First-principles data

[DFT-r2SCAN] La5CAs3 (P63/mcm): ρ_calc = 6.53 g/cm3, cohesive energy (E_coh) = 5.21 eV atom⁻¹, Fermi-level density of states = 0.63 per eV per atom
[r²SCAN+U] ScMnNa2O3F (No. 129): ρ_calc = 3.88 g/cm3, decomposition energy (negative if stable) = 97 meV per atom
[r²SCAN+rVV10] Pb2Rb2O3 (No. 199): ρ_calc = 6.48 g/cm3, decomposition energy (negative if stable) = -57 meV per atom, cohesive energy (E_coh) = 3.77 eV atom⁻¹
[DFT-r2SCAN] AlMgLaTe4 (No. 23): ρ_calc = 5.12 g/cm3, cohesive energy (E_coh) = 3.73 eV atom⁻¹